DFT results

* GaAl2B2As5 (R3m): rev-vdW-DF2 (remark: doubtful: it includes the strain energy of another functional's geometry) formation energy per atom -0.07 eV per atom
* Ca$_{2}$Sr$_{5}$ (C2/m), neutral Ca monovacancy, 28-atom simulation cell, Ca-rich chemical potentials: hybrid DFT (HSE06) (remark: doubtful: it includes the strain energy of another functional's geometry) formation energy 1.02 eV
* VW (Imma): mBEEF DOS within ~0.2 eV of E$_{F}$ 0.806 states/eV per atom, average band velocity magnitude at E$_{F}$ 4.773 10⁵ m/s
* Mg2AlNb6C3 (Cm): DFT (LDA) DOS within ~0.4 eV of E$_{F}$ 0.479 states/eV per atom
* GaS (gallium monosulfide) (R$\bar{3}$m), Cr substituting for S, dopant: Cr, 12.5%: rVV10 M$_{tot}$ per cell 4 μ_B, highest spin moment of any atom 3.655 μ_B
* Fe$_{3}$Pd$_{5}$ (P4/mmm): hybrid DFT (HSE06) DOS within ~0.2 eV of E$_{F}$ 0.427 states/eV per atom, near-E$_{F}$ spin polarization -54.67 %, highest spin moment of any atom 3.499 μ_B
* AgSO4 (I-4): MACE-MPA-0 (machine-learned potential) (remark: doubtful: it relaxed to a cell whose proportions differ from the given one's by over 8%) formation energy per atom -1.08 eV per atom
* AgCa$_{4}$Pd(110) surface (P4/mcc), film 10.4 angstroms in thickness: mBEEF work function 2.89 eV
* I$_{2}$NbSe$_{2}$, neutral Se monovacancy (site 1 of 2) in a sheet, relative to the pure elements, supercell of 30 atoms: DFT-PBEsol formation energy 0.64 eV
* Co$_{4}$MnNi$_{4}$ (I4/mmm): DFT-PBEsol transverse elastic wave velocity in the polycrystal 3.309 km s⁻¹, θ$_{D}$^el 500.7 K
* AuIn$_{4}$La$_{12}$Pd (P$\bar{6}$2m): MACE-MPA-0 (machine-learned potential) (remark: doubtful: the cell and its end members may not have kept one structure) excess enthalpy over a mechanical mixture of P$\bar{6}$2m La$_{6}$PdIn$_{2}$ and P$\bar{6}$2m La$_{6}$AuIn$_{2}$ 0.743 meV/atom
* Bi$_{3}$C$_{2}$NSc$_{9}$ (P$\bar{3}$m1): PET-OMat-S (machine-learned potential) Hill-averaged shear modulus G$_{H}$ 56.02 GPa, Hill Young's modulus E$_{H}$ 139.5 GPa, Γ-point frequency of the computational cell's topmost phonon branch 470.5 cm^-1, excess enthalpy over a mechanical mixture of Pm$\bar{3}$m Sc$_{3}$BiN and Pm$\bar{3}$m Sc$_{3}$BiC -3.381 meV/atom, ν$_{VRH}$ 0.245, polycrystalline longitudinal sound velocity 5.146 km s⁻¹
* CdHgMgS$_{3}$(010) surface (Imm2), film 8.2 angstroms in thickness: DFT-PBEsol specific surface energy 0.42 J/m²
* anticotunnite dimagnesium silicide(001) surface, film 4.0 angstroms in thickness: HISS E$_{vac}$ − E$_{VBM}$ 3.23 eV
* 1T-zirconium(IV) telluride, Na substituting for Zr, substituted fraction x = 1/9: DFT (r2SCAN) DOS within ~0.4 eV of E$_{F}$ 0.342 states/eV per atom
* Zr2Ti2VN5 (I4mm), (110) surface, 8.7 Å film: PET-OMat-S (machine-learned potential) specific surface energy 0.95 J/m²
* chalcopyrite Sb$_{2}$SiZn(110) surface, film 10.7 angstroms in thickness: DFT (LDA) E$_{vac}$ − E$_{CBM}$ 4.65 eV
* AlY(001) surface (Cmcm), film 6.6 angstroms in thickness: DFT-PBEsol specific surface energy 1.26 J/m²
* Fe$_{3}$Hf$_{2}$Sn (P6$_{3}$/mmc): PET-OMat-S (machine-learned potential) Hill-averaged shear modulus G$_{H}$ 62.91 GPa, Hill Young's modulus E$_{H}$ 162.1 GPa, elastic modulus C$_{11}$ 235.6 GPa, elastic modulus C$_{12}$ 52.88 GPa, elastic modulus C$_{13}$ 81.03 GPa, elastic modulus C$_{33}$ 253.4 GPa
* rhombohedral perovskite lanthanum gallium oxide, K substituting for La, substituted fraction x = 1/8: DFT (r2SCAN) cell parameter a 5.543 Å, lattice parameter c 13.31 Å, mean dopant-site bond length (CN = 3) 2.625 Å, ΔV$_{atom}$/V$_{atom}$ 0.132 %
* FeCo3 (I4/mmm), (100) surface, 5.2 Å film: hybrid DFT (HSE06) magnetization M 2.20 μB per atom
* Ti2FeCoSb2 (I-42d), neutral C interstitial, 24-atom cell: PBEsol+DMFT largest persistent d-electron local moment in the paramagnet 0.211 μ_B, largest instantaneous d-electron local moment 1.707 μ_B
* AuInSc(11$\bar{2}$0) surface (P$\bar{6}$m2), film 4.7 angstroms in thickness: hybrid DFT (HSE06) work function 3.99 eV
* Ni$_{3}$YZn$_{2}$ (Cmmm): DFT (LDA) DOS within ~0.4 eV of E$_{F}$ 0.628 states/eV per atom
* ZnMg4STe3Se (P1, #1): r2SCAN+rVV10 excess enthalpy over a mechanical mixture of P1 Mg$_{4}$ZnSSe$_{4}$ and P1 Mg$_{4}$ZnSTe$_{4}$ 9.995 meV/atom
* Mo$_{6}$Nb$_{5}$Si$_{4}$V (C2): PET-MAD-S 1.6 (machine-learned potential) transverse elastic wave velocity in the polycrystal 3.775 km s⁻¹, θ$_{D}$^el 502.9 K
* La3PSe2 (Immm): PET-OMat-S (machine-learned potential) lowest q = 0 optical phonon frequency ν$_{opt}$ (minus sign if imaginary) 73.30 cm^-1
* Au$_{2}$BaO$_{2}$ (I4$_{1}$/amd): HSEsol calculated maximum bandgap in the neighbourhood of the Fermi energy 2.396 eV, calculated HOMO-LUMO energy gap ΔE$_{HL}$ 2.396 eV
* RuAl3 (P42/mnm), Si substituting for Al (9-fold site), 1 in 24: MS2 (remark: doubtful) M$_{tot}$ per cell 0.085 μ_B, highest spin moment of any atom 0.010 μ_B
* AlB$_{2}$P$_{3}$ (P6$_{3}$mc), Ga substituting for B (site 2 of 2), substituted fraction x = 1/16: DFT (r2SCAN) cell parameter a 3.424 Å, lattice parameter c 17.48 Å, mean dopant-site bond length (CN = 4) 2.259 Å, ΔV$_{atom}$/V$_{atom}$ 2.540 %
* AsB$_{5}$P$_{2}$Sb$_{2}$ (R3m): MACE-MPA-0 (machine-learned potential) cell volume per atom 14.8 Å3/atom
* Al$_{4}$Co$_{2}$CuRu (P4/mmm): DFT-PBEsol DOS within ~0.4 eV of E$_{F}$ 0.366 states/eV per atom